Within r2SCAN + SOC, BiCa2Cs2Sb in P4mm, No. 99 is found to have a valence-band spin splitting Δv of 0.00 meV and a conduction-electron spin splitting of 0.00 meV. SnKRbSe2S in P-1, No. 2 was studied in r2SCAN + SOC, where its valence-band spin splitting Δv equals 0.00 meV, its k-linear spin-splitting coefficient of the valence band equals 0.00 eV Å, its conduction-electron spin splitting equals 0.00 meV and its spin-splitting parameter α of the conduction band equals 0.00 eV Å. Within r2SCAN + SOC, UO2(H3PO2)(H2PO2)2 in P212121 is found to have a valence-band spin splitting Δv of 2 meV and a conduction-electron spin splitting of 3 meV. NpAlMgO6 in P-31c, No. 163 was studied in r2SCAN + SOC, where its valence-band spin splitting Δv equals 0.00 meV, its k-linear spin-splitting coefficient of the valence band equals 0.00 eV Å, its conduction-electron spin splitting equals 0.00 meV and its spin-splitting parameter α of the conduction band equals 0.00 eV Å. C5H3AgBrNO3S in C2/c, No. 15 was studied in r2SCAN + SOC, where its valence-band spin splitting Δv equals 0.00 meV, its k-linear spin-splitting coefficient of the valence band equals 0.00 eV Å, its conduction-electron spin splitting equals 0.00 meV and its spin-splitting parameter α of the conduction band equals 0.00 eV Å. NH4HF2 in Pmna, No. 53 was studied in r2SCAN + SOC, where its valence-band spin splitting Δv equals 0.00 meV, its k-linear spin-splitting coefficient of the valence band equals 0.00 eV Å, its conduction-electron spin splitting equals 0.00 meV and its spin-splitting parameter α of the conduction band equals 0.00 eV Å. Within r2SCAN + SOC, SrTl2SiO4 in Pmn21, No. 31 is found to have a valence-band spin splitting Δv of 0.00 meV, a k-linear spin-splitting coefficient of the valence band of 0.14 eV Å, a conduction-electron spin splitting of 0.00 meV and a spin-splitting parameter α of the conduction band of 0.21 eV Å. RhMgKF6 in Imma, No. 74 was studied in r2SCAN + SOC, where its valence-band spin splitting Δv equals 0.00 meV, its k-linear spin-splitting coefficient of the valence band equals 0.00 eV Å, its conduction-electron spin splitting equals 0.00 meV and its spin-splitting parameter α of the conduction band equals 0.00 eV Å. YAg2KBr6 in R3, No. 146 was studied in r2SCAN + SOC, where its valence-band spin splitting Δv equals 8 meV and its conduction-electron spin splitting equals 0.00 meV. Within r2SCAN + SOC, Ti2HfBa3O9 in P-3m1, No. 164 is found to have a valence-band spin splitting Δv of 0.00 meV, a k-linear spin-splitting coefficient of the valence band of 0.00 eV Å, a conduction-band split-off energy of 0.057 eV, a conduction-electron spin splitting of 0.00 meV and a spin-splitting parameter α of the conduction band of 0.00 eV Å. Within r2SCAN + SOC, Bi24O41As2 in P222, No. 16 is found to have a valence-band spin splitting Δv of 0.00 meV, a conduction-electron spin splitting of 100 meV and a spin-splitting parameter α of the conduction band of 0.55 eV Å. K2RbCsSb2O5 in Cm, No. 8 was studied in r2SCAN + SOC, where its valence-band spin splitting Δv equals 0.00 meV and its conduction-electron spin splitting equals 52 meV. C10H10O4 in P-1, No. 2 was studied in r2SCAN + SOC, where its valence-band spin splitting Δv equals 0.00 meV, its k-linear spin-splitting coefficient of the valence band equals 0.00 eV Å, its conduction-electron spin splitting equals 0.00 meV and its spin-splitting parameter α of the conduction band equals 0.00 eV Å. Rb7O2I3 in Cmmm, No. 65 was studied in r2SCAN + SOC, where its valence-band spin splitting Δv equals 0.00 meV, its k-linear spin-splitting coefficient of the valence band equals 0.00 eV Å, its conduction-electron spin splitting equals 0.00 meV and its spin-splitting parameter α of the conduction band equals 0.00 eV Å. ClF6B in P21/c, No. 14 was studied in r2SCAN + SOC, where its valence-band spin splitting Δv equals 0.00 meV, its k-linear spin-splitting coefficient of the valence band equals 0.00 eV Å, its conduction-electron spin splitting equals 0.00 meV and its spin-splitting parameter α of the conduction band equals 0.00 eV Å. Within r2SCAN + SOC, P2S7 in P21/c, No. 14 is found to have a valence-band spin splitting Δv of 0.00 meV, a k-linear spin-splitting coefficient of the valence band of 0.00 eV Å, a conduction-electron spin splitting of 0.00 meV and a spin-splitting parameter α of the conduction band of 0.00 eV Å. Within r2SCAN + SOC, CaLiCs2Cl5 in Cmc21, No. 36 is found to have a valence-band spin splitting Δv of 0.00 meV and a conduction-electron spin splitting of 0.00 meV. Within r2SCAN + SOC, RbTa3O12Te2 in Pbcm, No. 57 is found to have a valence-band spin splitting Δv of 0.00 meV, a k-linear spin-splitting coefficient of the valence band of 0.00 eV Å, a conduction-electron spin splitting of 0.00 meV and a spin-splitting parameter α of the conduction band of 0.00 eV Å. Within r2SCAN + SOC, YLiOSe in P4/nmm, No. 129 is found to have a valence-band spin splitting Δv of 0.00 meV, a k-linear spin-splitting coefficient of the valence band of 0.00 eV Å, a conduction-electron spin splitting of 0.00 meV and a spin-splitting parameter α of the conduction band of 0.00 eV Å. ordered Ba0.5Sr0.5AgSeF in P4mm, No. 99 was studied in r2SCAN + SOC, where its valence-band spin splitting Δv equals 0.00 meV and its conduction-electron spin splitting equals 0.00 meV. Within r2SCAN + SOC, Pt2NiRb2S4 in Fmmm, No. 69 is found to have a valence-band spin splitting Δv of 0.00 meV, a k-linear spin-splitting coefficient of the valence band of 0.00 eV Å, a conduction-electron spin splitting of 0.00 meV and a spin-splitting parameter α of the conduction band of 0.00 eV Å. Within r2SCAN + SOC, RbBi3O4Br2 in Amm2 is found to have a valence-band spin splitting Δv of 20 meV, a conduction-electron spin splitting of 210 meV and a spin-splitting parameter α of the conduction band of 1.4 eV Å. CaNaCs2Cl5 in Cmc21, No. 36 was studied in r2SCAN + SOC, where its valence-band spin splitting Δv equals 0.00 meV and its conduction-electron spin splitting equals 0.00 meV. Within r2SCAN + SOC, TcP3 in Pnma, No. 62 is found to have a valence-band spin splitting Δv of 0.00 meV, a k-linear spin-splitting coefficient of the valence band of 0.00 eV Å, a conduction-electron spin splitting of 0.00 meV and a spin-splitting parameter α of the conduction band of 0.00 eV Å. Cs2MgZnAs2 in Ibam was studied in r2SCAN + SOC, where its valence-band spin splitting Δv equals 0.00 meV, its k-linear spin-splitting coefficient of the valence band equals 0.00 eV Å, its conduction-electron spin splitting equals 0.00 meV and its spin-splitting parameter α of the conduction band equals 0.00 eV Å. Within r2SCAN + SOC, AgSrSbS3 in P21/m, No. 11 is found to have a valence-band spin splitting Δv of 0.00 meV, a k-linear spin-splitting coefficient of the valence band of 0.00 eV Å, a conduction-electron spin splitting of 0.00 meV and a spin-splitting parameter α of the conduction band of 0.00 eV Å. Within r2SCAN + SOC, Li2KSbI6 in R-3, No. 148 is found to have a valence-band spin splitting Δv of 0.00 meV, a k-linear spin-splitting coefficient of the valence band of 0.00 eV Å, a conduction-band split-off energy of 0.38 eV, a conduction-electron spin splitting of 0.00 meV and a spin-splitting parameter α of the conduction band of 0.00 eV Å. Within r2SCAN + SOC, SiO2 in Pna21, No. 33 is found to have a valence-band spin splitting Δv of 8 meV, a k-linear spin-splitting coefficient of the valence band of 0.05 eV Å and a conduction-electron spin splitting of 0.00 meV. Within r2SCAN + SOC, MoZnCa2O6 in R3, No. 146 is found to have a valence-band spin splitting Δv of 0.00 meV, a conduction-electron spin splitting of 6 meV and a spin-splitting parameter α of the conduction band of 0.11 eV Å. Ti-umbite (K2TiSi3O9·H2O) was studied in r2SCAN + SOC, where its valence-band spin splitting Δv equals 3 meV and its conduction-electron spin splitting equals 0.00 meV. monoclinic NbAlO4 in C2/m, No. 12 was studied in r2SCAN + SOC, where its valence-band spin splitting Δv equals 0.00 meV, its k-linear spin-splitting coefficient of the valence band equals 0.00 eV Å, its conduction-electron spin splitting equals 0.00 meV and its spin-splitting parameter α of the conduction band equals 0.00 eV Å. C12H11NO3S2 in P21, No. 4 was studied in r2SCAN + SOC, where its valence-band spin splitting Δv equals 2 meV and its conduction-electron spin splitting equals 1 meV.